Calculated properties

Calculations on interstitial nitrogen just below the Al/Ru-terminated (110) surface of RuAl (the most weakly bound atom of an adsorbed layer of 5.3 N atoms/nm² (4 per cell), with the others left on the surface, most stable site 2.15 to 4.3 Å deep) with rev-vdW-DF2 yield a N height above the topmost atoms of the clean surface of -4.21 Å, a N–Al nearest-neighbour distance of 1.83 Å, a N–Ru nearest-neighbour distance of 2.11 Å, a minimum separation between this N and the remaining N adatoms of 6.16 Å and a N Bader charge of -1.64 e. With rev-vdW-DF2, we obtain for the N adatom on Pt(111) (the most weakly bound atom of an adsorbed layer of 10.6 N atoms/nm² (5 per cell), with the others left on the surface, most stable site) (remark: metastable, as a structure with two adatoms bonded lies lower) a N height above the topmost atoms of the clean surface of 1.28 Å, a N–Pt nearest-neighbour distance of 1.95 Å, a minimum separation between this N and the remaining N adatoms of 2.56 Å and a N Bader charge of -0.49 e. Calculations on atomic N on the Ru(10-11) surface (the most weakly bound atom of an adsorbed layer of 4.5 N atoms/nm² (3 per cell), with the others left on the surface, most stable site) with rev-vdW-DF2 yield a N height above the topmost atoms of the clean surface of 1.14 Å, a N–Ru nearest-neighbour distance of 1.93 Å, a minimum separation between this N and the remaining N adatoms of 3.59 Å and a N Bader charge of -0.80 e.